Simulation summary

[vdW-DF-cx] PtTe (space group R-3m): density of states within about 0.4 eV of the Fermi level = 0.467 states/eV per atom
[DFT (r2SCAN)] SrTa₂O₆ (space group P4/mmm), point defect Hf_Ta, substituted fraction x = 1/8: lattice constant a = 3.945 Å, lattice constant c = 8.033 Å, mean distance from the doped site to its 6 nearest neighbours = 2.068 Å, change in volume per atom = 1.432 %
[DFT (PBEsol)] La₄CoTe₂(100) (space group I4/mmm), film thickness 12.1 Å: surface energy = 0.62 J/m2
[rMS-RPBEl] δ-Pd₂Al₃, point defect Si_Pd, substituted fraction x = 1/18: density of states within about 0.4 eV of the Fermi level = 0.219 states/eV per atom
[DFT (r2SCAN)] ZnInAsTe (space group R3m), point defect Bi_Te, substituted fraction x = 1/7: lattice constant a = 4.324 Å, lattice constant c = 21.25 Å, mean distance from the doped site to its 4 nearest neighbours = 2.713 Å, change in volume per atom = 0.312 %
[SCAN+rVV10] Pd₈In, slab cut parallel to the (110) plane, ~12 Å thick ({100} of the parent cubic lattice), outermost Pd replaced by Pt: work function = 5.85 eV
[DFT (r2SCAN)] Sc₃Ru₂Au (space group P4/mmm), neutral point defect Cᵢ, supercell size: 24 atoms, reference: pure elements: defect formation energy = 0.56 eV
[DFT (PBEsol)] GdPtSi, slab cut parallel to the (110) plane, t ≈ 7 Å, outermost Pt atoms replaced with Au: mean distance to the nearest neighbour = 2.565 Å, height between the outermost atoms = 5.901 Å, distance from a replaced site to the nearest atom of the rest of the film = 2.418 Å
[DFT-LDA] CoNiCu₂(11-20) (space group P-6m2), film thickness 7.4 Å: work function = 4.43 eV
[DFT (r2SCAN)] Cu3Au-type MgPt₃(111), film thickness 6.8 Å: surface energy = 1.67 J/m2
[DFT (PBEsol)] Ga₄N₃As(010) (space group Cm), film thickness 6.7 Å: electron affinity = 4.26 eV
[DD-r2SCANH] ordered Ba₀.₇₅Sr₀.₂₅O₂ (space group Immm): calculated band gap = 5.44 eV
[DFT (r2SCAN)] Ti₈Fe₃CoIn₄ (space group P1): calculated band gap = 0.00 eV
[DFT (PBEsol)] FeRh4Si2 (space group R-3m): density of states within about 0.4 eV of the Fermi level = 0.551 states/eV per atom, spin polarisation near the Fermi level = -36.64 %, largest spin moment on one atom = 3.077 μB
[DFT (PBEsol)] InSiO₃(11-20) (space group P-31m), film thickness 9.5 Å: surface energy = 0.97 J/m2
[MS-PBEl] TaMoAs₂(10-10) (space group P-3m1), film thickness 11.5 Å (remark: doubtful: it includes the strain energy of another functional's geometry): surface energy = 1.44 J/m2